{"formula": "D022 NbNi3", "case": "r2SCAN lattice parameters and atomic positions", "xc": "r2SCAN + SOC + Boltzmann transport with a constant mean free path", "remark": "not checked against measurements", "three-axis average of the transverse orbital MR at a field-mean free path product of 100 T nm [%]": 0.19, "three-axis average of the transverse orbital MR at a field-mean free path product of 1000 T nm [%]": 13, "ordinary (orbital) longitudinal magnetoresistance averaged over three axes at a field–mean-free-path product of 100 T nm [%]": 0.16, "ordinary (orbital) longitudinal magnetoresistance averaged over three axes at a field–mean-free-path product of 1000 T nm [%]": 11}
{"formula": "Hf5CuSb3", "sg": "P63/mcm", "case": "r2SCAN structure", "xc": "r2SCAN + Boltzmann transport with a constant mean free path", "remark": "not checked against measurements", "three-axis average of the transverse orbital MR at a field-mean free path product of 100 T nm [%]": 2.9, "three-axis average of the transverse orbital MR at a field-mean free path product of 1000 T nm [%]": 56, "ordinary (orbital) longitudinal magnetoresistance averaged over three axes at a field–mean-free-path product of 100 T nm [%]": 1.5, "ordinary (orbital) longitudinal magnetoresistance averaged over three axes at a field–mean-free-path product of 1000 T nm [%]": 24}
{"formula": "As2BaPt", "sg": "#63", "case": "r2SCAN-relaxed structure, c < a < b", "xc": "r2SCAN + SOC + Boltzmann transport with a constant mean free path", "remark": "not checked against measurements", "three-axis average of the transverse orbital MR at a field-mean free path product of 100 T nm [%]": 2.1, "three-axis average of the transverse orbital MR at a field-mean free path product of 1000 T nm [%]": 59, "ordinary (orbital) longitudinal magnetoresistance averaged over three axes at a field–mean-free-path product of 100 T nm [%]": 1.0, "ordinary (orbital) longitudinal magnetoresistance averaged over three axes at a field–mean-free-path product of 1000 T nm [%]": 23}
{"formula": "Cl2Cu4La5O4P4", "sg": "#139", "case": "r2SCAN lattice parameters and atomic positions", "xc": "r2SCAN + SOC + Boltzmann transport with a constant mean free path", "remark": "not checked against measurements", "three-axis average of the transverse orbital MR at a field-mean free path product of 100 T nm [%]": 2.0, "three-axis average of the transverse orbital MR at a field-mean free path product of 1000 T nm [%]": 91, "ordinary (orbital) longitudinal magnetoresistance averaged over three axes at a field–mean-free-path product of 100 T nm [%]": 0.053, "ordinary (orbital) longitudinal magnetoresistance averaged over three axes at a field–mean-free-path product of 1000 T nm [%]": 0.28}
{"formula": "La2Ni2I", "sg": "P-6m2", "case": "r2SCAN structure", "xc": "r2SCAN + Boltzmann transport with a constant mean free path", "remark": "not checked against measurements; without dispersion, so weakly bound layers or chains may lie too far apart", "three-axis average of the transverse orbital MR at a field-mean free path product of 100 T nm [%]": 2.3, "three-axis average of the transverse orbital MR at a field-mean free path product of 1000 T nm [%]": 55, "ordinary (orbital) longitudinal magnetoresistance averaged over three axes at a field–mean-free-path product of 100 T nm [%]": 0.56, "ordinary (orbital) longitudinal magnetoresistance averaged over three axes at a field–mean-free-path product of 1000 T nm [%]": 11}
{"formula": "Li2Si", "sg": "#166", "case": "r2SCAN lattice parameters and atomic positions", "xc": "HSE06 + Boltzmann transport with a constant mean free path", "remark": "not checked against measurements", "three-axis average of the transverse orbital MR at a field-mean free path product of 100 T nm [%]": 0.24, "three-axis average of the transverse orbital MR at a field-mean free path product of 1000 T nm [%]": 18, "ordinary (orbital) longitudinal magnetoresistance averaged over three axes at a field–mean-free-path product of 100 T nm [%]": 0.18, "ordinary (orbital) longitudinal magnetoresistance averaged over three axes at a field–mean-free-path product of 1000 T nm [%]": 12}
{"formula": "B2Ir5Mg2Zn", "sg": "#127", "case": "r2SCAN lattice parameters and atomic positions", "xc": "r2SCAN + Boltzmann transport with a constant mean free path", "remark": "not checked against measurements", "three-axis average of the transverse orbital MR at a field-mean free path product of 100 T nm [%]": 5.4, "three-axis average of the transverse orbital MR at a field-mean free path product of 1000 T nm [%]": 130, "ordinary (orbital) longitudinal magnetoresistance averaged over three axes at a field–mean-free-path product of 100 T nm [%]": 4.4, "ordinary (orbital) longitudinal magnetoresistance averaged over three axes at a field–mean-free-path product of 1000 T nm [%]": 75}
{"formula": "GaPdY", "sg": "#62", "case": "at the r2SCAN equilibrium geometry, lattice constants ordered b < a < c", "xc": "r2SCAN + SOC + Boltzmann transport with a constant mean free path", "remark": "not checked against measurements", "three-axis average of the transverse orbital MR at a field-mean free path product of 100 T nm [%]": 3.3, "three-axis average of the transverse orbital MR at a field-mean free path product of 1000 T nm [%]": 65, "ordinary (orbital) longitudinal magnetoresistance averaged over three axes at a field–mean-free-path product of 100 T nm [%]": 1.2, "ordinary (orbital) longitudinal magnetoresistance averaged over three axes at a field–mean-free-path product of 1000 T nm [%]": 18}
{"formula": "InIrLi2", "sg": "#216", "case": "r2SCAN lattice parameters and atomic positions", "xc": "r2SCAN + Boltzmann transport with a constant mean free path", "remark": "not checked against measurements", "three-axis average of the transverse orbital MR at a field-mean free path product of 100 T nm [%]": 0.55, "three-axis average of the transverse orbital MR at a field-mean free path product of 1000 T nm [%]": 20, "ordinary (orbital) longitudinal magnetoresistance averaged over three axes at a field–mean-free-path product of 100 T nm [%]": 0.23, "ordinary (orbital) longitudinal magnetoresistance averaged over three axes at a field–mean-free-path product of 1000 T nm [%]": 5.4}
{"formula": "B20 GaPd", "case": "r2SCAN lattice parameters and atomic positions", "xc": "HSE06 + Boltzmann transport with a constant mean free path", "remark": "not checked against measurements", "three-axis average of the transverse orbital MR at a field-mean free path product of 100 T nm [%]": 1.7, "three-axis average of the transverse orbital MR at a field-mean free path product of 1000 T nm [%]": 64, "ordinary (orbital) longitudinal magnetoresistance averaged over three axes at a field–mean-free-path product of 100 T nm [%]": 0.71, "ordinary (orbital) longitudinal magnetoresistance averaged over three axes at a field–mean-free-path product of 1000 T nm [%]": 16}
{"formula": "NbPtSi", "sg": "Pnma", "case": "r2SCAN structure, axes b < a < c", "xc": "HSE06 + Boltzmann transport with a constant mean free path", "remark": "not checked against measurements", "three-axis average of the transverse orbital MR at a field-mean free path product of 100 T nm [%]": 2.8, "three-axis average of the transverse orbital MR at a field-mean free path product of 1000 T nm [%]": 78, "ordinary (orbital) longitudinal magnetoresistance averaged over three axes at a field–mean-free-path product of 100 T nm [%]": 1.8, "ordinary (orbital) longitudinal magnetoresistance averaged over three axes at a field–mean-free-path product of 1000 T nm [%]": 34}
{"formula": "Ag2MgZn", "sg": "#225", "case": "r2SCAN lattice parameters and atomic positions", "xc": "LAK + Boltzmann transport with a constant mean free path", "remark": "not checked against measurements", "three-axis average of the transverse orbital MR at a field-mean free path product of 100 T nm [%]": 0.85, "three-axis average of the transverse orbital MR at a field-mean free path product of 1000 T nm [%]": 22, "ordinary (orbital) longitudinal magnetoresistance averaged over three axes at a field–mean-free-path product of 100 T nm [%]": 0.26, "ordinary (orbital) longitudinal magnetoresistance averaged over three axes at a field–mean-free-path product of 1000 T nm [%]": 9.4}
{"formula": "Ta2Be17", "sg": "R-3m", "case": "r2SCAN structure", "xc": "HSE06 + Boltzmann transport with a constant mean free path", "remark": "not checked against measurements", "three-axis average of the transverse orbital MR at a field-mean free path product of 100 T nm [%]": 1.7, "three-axis average of the transverse orbital MR at a field-mean free path product of 1000 T nm [%]": 43, "ordinary (orbital) longitudinal magnetoresistance averaged over three axes at a field–mean-free-path product of 100 T nm [%]": 1.1, "ordinary (orbital) longitudinal magnetoresistance averaged over three axes at a field–mean-free-path product of 1000 T nm [%]": 34}
{"formula": "zirconium thallium carbide MAX phase", "case": "r2SCAN lattice parameters and atomic positions", "xc": "r2SCAN + Boltzmann transport with a constant mean free path", "remark": "not checked against measurements", "three-axis average of the transverse orbital MR at a field-mean free path product of 100 T nm [%]": 2.2, "three-axis average of the transverse orbital MR at a field-mean free path product of 1000 T nm [%]": 44, "ordinary (orbital) longitudinal magnetoresistance averaged over three axes at a field–mean-free-path product of 100 T nm [%]": 0.48, "ordinary (orbital) longitudinal magnetoresistance averaged over three axes at a field–mean-free-path product of 1000 T nm [%]": 7.5}
{"formula": "Chevrel-phase Mo3Te4", "case": "r2SCAN lattice parameters and atomic positions", "xc": "r2SCAN + SOC + Boltzmann transport with a constant mean free path", "remark": "not checked against measurements; its Fermi surface is small, so slight doping could change this greatly", "three-axis average of the transverse orbital MR at a field-mean free path product of 100 T nm [%]": 4.3, "three-axis average of the transverse orbital MR at a field-mean free path product of 1000 T nm [%]": 120, "ordinary (orbital) longitudinal magnetoresistance averaged over three axes at a field–mean-free-path product of 100 T nm [%]": 1.8, "ordinary (orbital) longitudinal magnetoresistance averaged over three axes at a field–mean-free-path product of 1000 T nm [%]": 36}
{"formula": "Pd13Ga5", "sg": "C2/m", "case": "r2SCAN structure, axes b < c < a", "xc": "HSE06 + Boltzmann transport with a constant mean free path", "remark": "not checked against measurements", "three-axis average of the transverse orbital MR at a field-mean free path product of 100 T nm [%]": 4.0, "three-axis average of the transverse orbital MR at a field-mean free path product of 1000 T nm [%]": 80, "ordinary (orbital) longitudinal magnetoresistance averaged over three axes at a field–mean-free-path product of 100 T nm [%]": 2.1, "ordinary (orbital) longitudinal magnetoresistance averaged over three axes at a field–mean-free-path product of 1000 T nm [%]": 32}
{"formula": "D1a Ni4W", "case": "r2SCAN lattice parameters and atomic positions", "xc": "LAK + Boltzmann transport with a constant mean free path", "remark": "not checked against measurements", "three-axis average of the transverse orbital MR at a field-mean free path product of 100 T nm [%]": 0.85, "three-axis average of the transverse orbital MR at a field-mean free path product of 1000 T nm [%]": 24, "ordinary (orbital) longitudinal magnetoresistance averaged over three axes at a field–mean-free-path product of 100 T nm [%]": 0.34, "ordinary (orbital) longitudinal magnetoresistance averaged over three axes at a field–mean-free-path product of 1000 T nm [%]": 15}
{"formula": "LaPt2Si2", "sg": "P4/nmm", "case": "r2SCAN structure", "xc": "r2SCAN + SOC + Boltzmann transport with a constant mean free path", "remark": "not checked against measurements", "three-axis average of the transverse orbital MR at a field-mean free path product of 100 T nm [%]": 2.0, "three-axis average of the transverse orbital MR at a field-mean free path product of 1000 T nm [%]": 57, "ordinary (orbital) longitudinal magnetoresistance averaged over three axes at a field–mean-free-path product of 100 T nm [%]": 0.87, "ordinary (orbital) longitudinal magnetoresistance averaged over three axes at a field–mean-free-path product of 1000 T nm [%]": 18}
{"formula": "Al2BaGe2", "sg": "#139", "case": "r2SCAN lattice parameters and atomic positions", "xc": "HSE06 + Boltzmann transport with a constant mean free path", "remark": "not checked against measurements", "three-axis average of the transverse orbital MR at a field-mean free path product of 100 T nm [%]": 3.4, "three-axis average of the transverse orbital MR at a field-mean free path product of 1000 T nm [%]": 92, "ordinary (orbital) longitudinal magnetoresistance averaged over three axes at a field–mean-free-path product of 100 T nm [%]": 0.60, "ordinary (orbital) longitudinal magnetoresistance averaged over three axes at a field–mean-free-path product of 1000 T nm [%]": 8.6}
{"formula": "D022 tantalum trialuminide", "case": "r2SCAN lattice parameters and atomic positions", "xc": "PBEsol + Boltzmann transport with a constant mean free path", "remark": "not checked against measurements", "three-axis average of the transverse orbital MR at a field-mean free path product of 100 T nm [%]": 2.7, "three-axis average of the transverse orbital MR at a field-mean free path product of 1000 T nm [%]": 86, "ordinary (orbital) longitudinal magnetoresistance averaged over three axes at a field–mean-free-path product of 100 T nm [%]": 0.77, "ordinary (orbital) longitudinal magnetoresistance averaged over three axes at a field–mean-free-path product of 1000 T nm [%]": 9.1}
{"formula": "Sn3Sr", "sg": "#166", "case": "r2SCAN lattice parameters and atomic positions", "xc": "HSE06 + Boltzmann transport with a constant mean free path", "remark": "not checked against measurements", "three-axis average of the transverse orbital MR at a field-mean free path product of 100 T nm [%]": 4.3, "three-axis average of the transverse orbital MR at a field-mean free path product of 1000 T nm [%]": 75, "ordinary (orbital) longitudinal magnetoresistance averaged over three axes at a field–mean-free-path product of 100 T nm [%]": 2.1, "ordinary (orbital) longitudinal magnetoresistance averaged over three axes at a field–mean-free-path product of 1000 T nm [%]": 30}
{"formula": "SrNbO3", "sg": "Pnma", "case": "r2SCAN structure, axes a < c < b", "xc": "HSE06 + Boltzmann transport with a constant mean free path", "remark": "not checked against measurements", "three-axis average of the transverse orbital MR at a field-mean free path product of 100 T nm [%]": 0.46, "three-axis average of the transverse orbital MR at a field-mean free path product of 1000 T nm [%]": 12, "ordinary (orbital) longitudinal magnetoresistance averaged over three axes at a field–mean-free-path product of 100 T nm [%]": 0.21, "ordinary (orbital) longitudinal magnetoresistance averaged over three axes at a field–mean-free-path product of 1000 T nm [%]": 6.6}
{"formula": "Ag2Na", "sg": "#227", "case": "r2SCAN lattice parameters and atomic positions", "xc": "r2SCAN + SOC + Boltzmann transport with a constant mean free path", "remark": "not checked against measurements", "three-axis average of the transverse orbital MR at a field-mean free path product of 100 T nm [%]": 1.1, "three-axis average of the transverse orbital MR at a field-mean free path product of 1000 T nm [%]": 36, "ordinary (orbital) longitudinal magnetoresistance averaged over three axes at a field–mean-free-path product of 100 T nm [%]": 0.41, "ordinary (orbital) longitudinal magnetoresistance averaged over three axes at a field–mean-free-path product of 1000 T nm [%]": 22}
{"formula": "BaGe3Mg4", "sg": "#123", "case": "r2SCAN lattice parameters and atomic positions", "xc": "r2SCAN + Boltzmann transport with a constant mean free path", "remark": "not checked against measurements; its Fermi surface is small, so slight doping could change this greatly", "three-axis average of the transverse orbital MR at a field-mean free path product of 100 T nm [%]": 4.0, "three-axis average of the transverse orbital MR at a field-mean free path product of 1000 T nm [%]": 150, "ordinary (orbital) longitudinal magnetoresistance averaged over three axes at a field–mean-free-path product of 100 T nm [%]": 0.19, "ordinary (orbital) longitudinal magnetoresistance averaged over three axes at a field–mean-free-path product of 1000 T nm [%]": 1.4}
{"formula": "La3Pt4", "sg": "#148", "case": "r2SCAN lattice parameters and atomic positions", "xc": "LAK + Boltzmann transport with a constant mean free path", "remark": "not checked against measurements", "three-axis average of the transverse orbital MR at a field-mean free path product of 100 T nm [%]": 3.1, "three-axis average of the transverse orbital MR at a field-mean free path product of 1000 T nm [%]": 79, "ordinary (orbital) longitudinal magnetoresistance averaged over three axes at a field–mean-free-path product of 100 T nm [%]": 1.7, "ordinary (orbital) longitudinal magnetoresistance averaged over three axes at a field–mean-free-path product of 1000 T nm [%]": 33}
{"formula": "Mo3Si4Y2", "sg": "#14", "case": "r2SCAN-relaxed structure, c < a < b", "xc": "r2SCAN + Boltzmann transport with a constant mean free path", "remark": "not checked against measurements", "three-axis average of the transverse orbital MR at a field-mean free path product of 100 T nm [%]": 4.4, "three-axis average of the transverse orbital MR at a field-mean free path product of 1000 T nm [%]": 110, "ordinary (orbital) longitudinal magnetoresistance averaged over three axes at a field–mean-free-path product of 100 T nm [%]": 2.2, "ordinary (orbital) longitudinal magnetoresistance averaged over three axes at a field–mean-free-path product of 1000 T nm [%]": 32}
{"formula": "SiSrZn", "sg": "#194", "case": "r2SCAN lattice parameters and atomic positions", "xc": "LAK + Boltzmann transport with a constant mean free path", "remark": "not checked against measurements", "three-axis average of the transverse orbital MR at a field-mean free path product of 100 T nm [%]": 1.6, "three-axis average of the transverse orbital MR at a field-mean free path product of 1000 T nm [%]": 100, "ordinary (orbital) longitudinal magnetoresistance averaged over three axes at a field–mean-free-path product of 100 T nm [%]": 0.062, "ordinary (orbital) longitudinal magnetoresistance averaged over three axes at a field–mean-free-path product of 1000 T nm [%]": 1.8}
{"formula": "AlCu2Sc", "sg": "#225", "case": "r2SCAN lattice parameters and atomic positions", "xc": "LAK + Boltzmann transport with a constant mean free path", "remark": "not checked against measurements", "three-axis average of the transverse orbital MR at a field-mean free path product of 100 T nm [%]": 0.68, "three-axis average of the transverse orbital MR at a field-mean free path product of 1000 T nm [%]": 39, "ordinary (orbital) longitudinal magnetoresistance averaged over three axes at a field–mean-free-path product of 100 T nm [%]": 0.19, "ordinary (orbital) longitudinal magnetoresistance averaged over three axes at a field–mean-free-path product of 1000 T nm [%]": 3.7}
{"formula": "In2LaPd", "sg": "#63", "case": "DFT-r2SCAN optimised structure, a0 < c0 < b0", "xc": "HSE06 + Boltzmann transport with a constant mean free path", "remark": "not checked against measurements", "three-axis average of the transverse orbital MR at a field-mean free path product of 100 T nm [%]": 1.7, "three-axis average of the transverse orbital MR at a field-mean free path product of 1000 T nm [%]": 39, "ordinary (orbital) longitudinal magnetoresistance averaged over three axes at a field–mean-free-path product of 100 T nm [%]": 0.81, "ordinary (orbital) longitudinal magnetoresistance averaged over three axes at a field–mean-free-path product of 1000 T nm [%]": 18}
{"formula": "ZrPdSi", "sg": "Pnma", "case": "r2SCAN structure, axes b < a < c", "xc": "r2SCAN + Boltzmann transport with a constant mean free path", "remark": "not checked against measurements", "three-axis average of the transverse orbital MR at a field-mean free path product of 100 T nm [%]": 4.3, "three-axis average of the transverse orbital MR at a field-mean free path product of 1000 T nm [%]": 140, "ordinary (orbital) longitudinal magnetoresistance averaged over three axes at a field–mean-free-path product of 100 T nm [%]": 0.94, "ordinary (orbital) longitudinal magnetoresistance averaged over three axes at a field–mean-free-path product of 1000 T nm [%]": 14}
{"formula": "NbRu", "sg": "P4/mmm", "case": "r2SCAN structure", "xc": "r2SCAN + Boltzmann transport with a constant mean free path", "remark": "not checked against measurements; the lattice has imaginary phonons at 295 K in one or more functionals", "three-axis average of the transverse orbital MR at a field-mean free path product of 100 T nm [%]": 0.44, "three-axis average of the transverse orbital MR at a field-mean free path product of 1000 T nm [%]": 19, "ordinary (orbital) longitudinal magnetoresistance averaged over three axes at a field–mean-free-path product of 100 T nm [%]": 0.23, "ordinary (orbital) longitudinal magnetoresistance averaged over three axes at a field–mean-free-path product of 1000 T nm [%]": 7.4}
{"formula": "V", "sg": "Im-3m", "case": "r2SCAN structure", "xc": "LAK + Boltzmann transport with a constant mean free path", "remark": "not checked against measurements", "three-axis average of the transverse orbital MR at a field-mean free path product of 100 T nm [%]": 0.14, "three-axis average of the transverse orbital MR at a field-mean free path product of 1000 T nm [%]": 8.0, "ordinary (orbital) longitudinal magnetoresistance averaged over three axes at a field–mean-free-path product of 100 T nm [%]": 0.060, "ordinary (orbital) longitudinal magnetoresistance averaged over three axes at a field–mean-free-path product of 1000 T nm [%]": 2.2}